Calculated properties

Compound; Symmetry; System; Functional; Remark; Result
antipolar orthorhombic (Pbca) Hf0.5Zr0.5O2 with Ce on 12.5% of the cation sites; -; clamped to the polar phase's (111) plane at -2% biaxial strain, in its own lowest orientation, one quasi-random Hf14Zr14Ce4O64 cell; r2SCAN+rVV10; not checked against measurements; energy relative to the polar Pca21 film -11.9 meV per formula unit
the reaction Ti(N(CH3)2)2Cl2* → Ti(N(CH3)2)Cl2* + N(CH3)2* on Al-terminated Al3Ti(110) precovered with 8.6 Cl per nm²; -; 1.4 nm² cell; RPBE//rev-vdW-DF2; "the surface itself rearranges; the program warned about an electronic state; may include a further rebuilding of the surface; the layer is metastable; only an estimate, as no saddle converged; the reactant is unbound in this method, so this means little"; activation barrier from the adsorbed reactant 3.03 eV
gaseous Sn(Me-amd)2; -; name: bis(N,N'-dimethylacetamidinato)tin; B2GP-PLYP-D3(BJ)//ωB97X-D3(BJ); "not checked against measurements; the ion is at best metastable"; anion vertical detachment energy (the anion is rearranged) 1.56 eV
the reaction Mo(NH2)(PF3)2* → Mo(PF3)2* + NH2* on Mo/N-terminated β-Mo2N(001); -; -; RPBE//rev-vdW-DF2; -; activation barrier from the adsorbed reactant 0.76 eV
(CH3)2NNH2(ads) → CH3N(CH2)NH2(ads) + H(ads) on Ir(111) with 1.9 nm⁻² of preadsorbed hexafluoroacetylacetonate; -; 1.61 nm² cell, hfac: hexafluoroacetylacetonate; RPBE//rev-vdW-DF2; -; activation barrier from the adsorbed reactant 0.88 eV
TaSi2; P6_222, hexagonal; freestanding 0.22-nm-thick (0001)-oriented thin film, number of atomic layers N = 1; RPBE on rescaled r2SCAN geometries; the relaxation wasn't fully converged; "largest atomic magnetic moment 0.82 μB; lowest atomic magnetic moment (negative if opposed to the largest) 0.01 μB; net sum of the atomic magnetic moments (per 3-atom cell) 0.84 μB"
Si(001)/SiO2 interface, model 3; -; Si dangling bond (backed by three Si, a centre of the Pb family) near the interface, 0.9 Å into the Si from interface 1, total charge 0, reaction: Si-H + H2O → Si-OH + H2; r2SCAN+rVV10; "one path at one site in one model; not checked against measurements"; "energy of the transition state relative to the neutral passivated site alone and H2O in the gas 1.10 eV; energy of the final state relative to the neutral passivated site alone and H2O in the gas -0.68 eV"
amorphous In-Ga-Zn oxide (In:Ga:Zn = 1:1:2); -; "O atom (bonded to 1 Ga and 2 Zn; 3.77 Å from the defect) at an O vacancy holding one H (charge -1; as H on metal; the missing O was bonded to 1 In, 1 Ga and 2 Zn; nearest metals In at 1.7 Å, Zn at 2.1 Å, Zn at 2.2 Å, Ga at 2.6 Å and Ga at 3.5 Å)"; HSE06 on r2SCAN geometries; "such values missed their lab check; a learned potential made the glass; metals trap two of the electrons, and in HSE06 such forms are almost never as stable as charge +1"; quadrupole coupling C_Q of ¹⁷O 3.85 MHz